Simulation summary

Task: estimate the PBEsol result for tetragonal platinum(II) sulfide.
Answer: computed band-gap energy 0.52 eV
In experiments on it, the band gap is 0.64 eV (tetragonal, B17, polycrystal, thermal gap, p-type).

Task: estimate the HSE06@PBE result for rock-salt NaBr [Fm-3m].
Answer: computed band-gap energy 5.31 eV
As measured, it has a band gap of 7.7 eV (single crystal).

Task: estimate the HSE06@PBE result for ordered Sn$_{0.5}$Ge$_{0.5}$O$_{2}$ [Cmmm, No. 65].
Answer: computed band-gap energy 2.76 eV

Q: What does PW91 give for SrAlSi [P-6m2]?
A: The computed band-gap energy is 0.00 eV.
When SrAlSi (phase not stated) is measured, the band gap is 0 eV (a metal, no gap).

Q: What does r2SCAN give for ordered W$_{0.5}$Mo$_{0.5}$N [Pmm2, No. 25]?
A: The computed band-gap energy is 0.00 eV.

Q: What does PBEsol give for Li8SO3 [Pm-3m]?
A: The computed band-gap energy is 3.23 eV.

Task: estimate the HSE06@PBE result for cadmium cyanamide [R$\bar{3}$m, No. 166] (at 20 GPa).
Answer: computed band-gap energy 3.40 eV

Q: What does PBE+D3(BJ)+SOC give for sodium indium selenide (NaInSe$_{2}$) [R$\bar{3}$m, No. 166] (-2.4% (0001) biaxial strain)?
A: The computed band-gap energy is 0.98 eV.